First-principles data

r²SCAN+rVV10 run on short-circuited CoSi2/o-Hf0.5Zr0.5O2/CoSi2 heterostructure (polar Pca2_1 phase, Si-terminated electrodes, all layers (001)-oriented), 8 cation planes thick, ordered alloy, fluorite-type CoSi2 strained to fit the film, abrupt single-domain model, polarization counted from cubic fluorite, with 1/2 O removed for each outermost cation at its top interface, polarized away from the top interface, at the interface that the polarization points away from (remark: not checked against measurements; the electrode is strained by up to 5.1%) finished: number of contacts per unit area between film O and electrode Si atoms = 3.8 per nm², d_min(O_film–Si_electrode) = 1.67 angstrom, mean interfacial bond length between film O and electrode Si = 1.67 angstrom, number of contacts per unit area between film Hf and electrode Si atoms = 15.1 per nm², d_min(Hf_film–Si_electrode) = 3.01 angstrom, mean interfacial bond length between film Hf and electrode Si = 3.20 angstrom